Calculated properties

With DFT (r2SCAN), we obtain for an Y3Ag2In(110) slab (P4/mmm) (10.2 Å film) a surface energy of 1.05 J/m2.
Calculations on a Co4AgSe8(001) slab (F-43m) (5.0 Å film) with HSE12 (remark: doubtful: it includes the strain energy of another functional's geometry) yield a surface energy of 0.76 J/m2.
With MACE-MPA-0 (machine-learned potential), we obtain for a PbSn4S5(100) slab (I4) (4.6 Å film) a surface energy of 0.18 J/m2.
With DFT-PBEsol, we obtain for the (10-10) surface of In2AlPAs2 (P-3m1) (10.0 Å film) a surface energy of 0.70 J/m2.